First-principles data

- SiO₂(101) (α-cristobalite, 4.9 single silanols/nm²), band of the bend of OH bonded to Si (mixed with the Si-O stretch of OH bonded to Si; the higher in wavenumber of 2 such; one mode per cell) at the reacting site before the step O-HfCl3* + MeNH2 → O-HfCl2(NHMe)* + HCl (earlier: HfCl4 binds at O-H and loses Cl as HCl), in-plane cell area of 1.6 nm²: r2SCAN+rVV10 contrib. of named motion to band 57 %